Q: What does DFT-HSE06 give for the K_Al defect in monoclinic Al7BN8 (space group Cm) (an ordered alloy, on the 4b site with 4 N neighbours at a mean 1.90 Å) (remark: this charge state isn't settled)?
A: The shortest K–N separation, defect charge -2 is 2.34 Å and the off-center displacement of K (charge state -2) is 0.30 Å.

Task: estimate the DFT-HSE06 result for K on Si's site in Si2CN4 (space group Aea2).
Answer: shortest K–N separation, defect charge +3 2.68 Å, off-center displacement of K (charge state +3) 3.89 Å, shortest K–N separation, defect charge +1 2.71 Å, off-center displacement of K (charge state +1) 2.99 Å, shortest K–N separation, defect charge -1 2.62 Å and off-center displacement of K (charge state -1) 1.72 Å